DFT results

pyrite-type zinc diselenide [Pa-3, cubic] was studied in a photovoltaic cell's simulation (drift-diffusion, with HSE06's gap and AMSET on r2SCAN's bands), where its cell efficiency in sunlight equals 7.91 %, its fill factor in sunlight equals 79 %, its short-circuit current per watt in sunlight equals 113 mA/W and its open-circuit voltage in sunlight equals 0.88 V. Ag3SbTe3 [R-3, rhombohedral] was studied in a photovoltaic cell's simulation (drift-diffusion, with HSE06's gap and AMSET on r2SCAN's bands), where its cell efficiency in sunlight equals 6.01 %, its fill factor in sunlight equals 57 %, its short-circuit current per watt in sunlight equals 422 mA/W and its open-circuit voltage in sunlight equals 0.25 V. Within a photovoltaic cell's simulation (drift-diffusion, with HSE06's gap and AMSET on r2SCAN's bands), Sb2Se2S [Pnma, orthorhombic] (light: sun, lifetime: 1, gap: HSE06, bands: semilocal) is found to have a cell efficiency in sunlight of 13.9 %, an open-circuit voltage in sunlight of 0.82 V, a short-circuit current per watt in sunlight of 217 mA/W and a fill factor in sunlight of 78 %. Within a photovoltaic cell's simulation (drift-diffusion, with HSE06's gap and AMSET on r2SCAN's bands), BaCu2Te2 [Pnma] is found to have a cell efficiency in sunlight of 8.53 %, a fill factor in sunlight of 66 %, a short-circuit current per watt in sunlight of 322 mA/W and an open-circuit voltage in sunlight of 0.40 V. In2SbP [I-42d, tetragonal] was studied in a photovoltaic cell's simulation (drift-diffusion, with HSE06's gap and AMSET on r2SCAN's bands), where its cell efficiency in sunlight equals 4.5 %, its fill factor in sunlight equals 52 %, its short-circuit current per watt in sunlight equals 445 mA/W and its open-circuit voltage in sunlight equals 0.19 V. Zn2SnSiP4 [I-4, tetragonal] was studied in a photovoltaic cell's simulation (drift-diffusion, with HSE06's gap and AMSET on r2SCAN's bands), where its cell efficiency in sunlight equals 9.6 %, its fill factor in sunlight equals 81 %, its short-circuit current per watt in sunlight equals 98 mA/W and its open-circuit voltage in sunlight equals 1.22 V. Within a photovoltaic cell's simulation (drift-diffusion, with HSE06's gap and AMSET on r2SCAN's bands), HoGaO3 [Pnma] is found to have a cell efficiency in sunlight of 0 %. calcium lead tin telluride (Ca2PbSnTe4) [R-3m, rhombohedral] (light: sun, lifetime: 1, gap: HSE06, bands: semilocal) was studied in a photovoltaic cell's simulation (drift-diffusion, with HSE06's gap and AMSET on r2SCAN's bands), where its cell efficiency in sunlight equals 12.31 %, its open-circuit voltage in sunlight equals 0.55 V, its short-circuit current per watt in sunlight equals 311 mA/W and its fill factor in sunlight equals 72 %. Ba3Bi2O6 [I4/mmm] was studied in a photovoltaic cell's simulation (drift-diffusion, with HSE06's gap and AMSET on r2SCAN's bands), where its cell efficiency in sunlight equals 6.33 %, its fill factor in sunlight equals 61 %, its short-circuit current per watt in sunlight equals 321 mA/W and its open-circuit voltage in sunlight equals 0.32 V. Within a photovoltaic cell's simulation (drift-diffusion, with HSE06's gap and AMSET on r2SCAN's bands), ternary skutterudite Ge3Ir2S3 [R-3, rhombohedral] is found to have a cell efficiency in sunlight of 10.8 %, a fill factor in sunlight of 77 %, a short-circuit current per watt in sunlight of 167 mA/W and an open-circuit voltage in sunlight of 0.83 V. Within a photovoltaic cell's simulation (drift-diffusion, with HSE06's gap and AMSET on r2SCAN's bands), lanthanum iridium oxide (LaIrO3) [Pnma, orthorhombic] is found to have a cell efficiency in sunlight of 6.25 %, a fill factor in sunlight of 83 %, a short-circuit current per watt in sunlight of 53 mA/W and an open-circuit voltage in sunlight of 1.41 V. Within a photovoltaic cell's simulation (drift-diffusion, with HSE06's gap and AMSET on r2SCAN's bands), thallium tantalum sulfide (TlTaS3) [Pnma, orthorhombic] is found to have a cell efficiency in sunlight of 1.47 %, a fill factor in sunlight of 39 %, a short-circuit current per watt in sunlight of 373 mA/W and an open-circuit voltage in sunlight of 0.10 V. Within a photovoltaic cell's simulation (drift-diffusion, with HSE06's gap and AMSET on r2SCAN's bands), Al2GeTe [I-42d] is found to have a cell efficiency in sunlight of 6.71 %, a fill factor in sunlight of 77 %, a short-circuit current per watt in sunlight of 116 mA/W and an open-circuit voltage in sunlight of 0.75 V. Within a photovoltaic cell's simulation (drift-diffusion, with HSE06's gap and AMSET on r2SCAN's bands), MgZrN2 [I41/amd] (light: sun, lifetime: 1, gap: HSE06, bands: semilocal) is found to have a cell efficiency in sunlight of 4.7 %, an open-circuit voltage in sunlight of 0.76 V, a short-circuit current per watt in sunlight of 89 mA/W and a fill factor in sunlight of 69 %.